Calculated properties

formula & space group & theory & remark & E_f [eV/atom] & lab value \\
\hline
KAuCdS₂ & P2/c, #13 & PBEsol & - & -0.69 & - \\
SrLuCo₄Ge₄ & Cmmm, #65 & optB86b-vdW & doubtful: it includes the strain energy of another functional's geometry & -0.51 & - \\
Ca₂AsH & P3̄m1, #164 & RPA@r²SCAN & - & -0.66 & - \\
Cu₂CdO₄ & I4₁/amd, #141 & LDA & doubtful: it includes the strain energy of another functional's geometry & -0.77 & - \\
NbO & P6̄m2, #187 & HSE06 & - & -1.49 & NbO (Pm-3m): formation enthalpy = -405.8 kJ/mol (298 K) \\
ZrTiW & Imma & HSE06 & doubtful: it includes the strain energy of another functional's geometry & 0.06 & - \\
Na₃BiSb₂Te₆ & C2/m, #12 & PET-MAD-S 1.6 (machine-learned potential) & - & -0.58 & - \\
VNbCSn & P3̄m1, #164 & HSE06 & doubtful: it includes the strain energy of another functional's geometry & -0.48 & - \\
KNa₂CuO₂ & I4/mmm, #139 & RPA@r²SCAN & - & -1.28 & - \\
TiNi₂Si & Fm3̄m, #225 & OFR2 & - & -0.63 & - \\
HgTl₂Cl₂ & I4/mmm, #139 & LDA & doubtful: it includes the strain energy of another functional's geometry & -0.63 & - \\
Cs₂Li₂PtO₄ & C2/m, #12 & r²SCAN+D3(BJ)-ATM & - & -1.43 & - \\
LiBrF₂ & P6₃/mmc, #194 & LDA & doubtful: it includes the strain energy of another functional's geometry & -1.92 & - \\
Ru₃ZnSi₂ & P4/mmm, #123 & r²SCAN-L & doubtful: it includes the strain energy of another functional's geometry & -0.39 & - \\
ScAl₂N₃ & I4̄m2, #119 & WC & doubtful: it includes the strain energy of another functional's geometry & -1.52 & - \\
Ba4TeO3 & Pm-3m & PBEsol & - & -1.90 & - \\
CaNiCuSi₂ & I4̄m2, #119 & LDA & - & -0.59 & - \\
In2GaAlP4 & R3m & SCAN & doubtful: it includes the strain energy of another functional's geometry & -0.43 & - \\
Y2PSb & P4/mmm & PBEsol & - & -1.34 & - \\
Hf₃Te₅Se & R3, #146 & rVV10 & - & -0.84 & - \\
K₂AuLiS₂ & C2/m, #12 & PBEsol & - & -0.91 & - \\
Sn2InN & R-3m & HSE06 & - & 0.41 & - \\
ordered Ge₀.₇₅Si₀.₂₅ & P4̄m2, #115 & r²SCAN & - & 0.01 & - \\
WPtCu & I4mm, #107 & HSE06 & - & -0.02 & - \\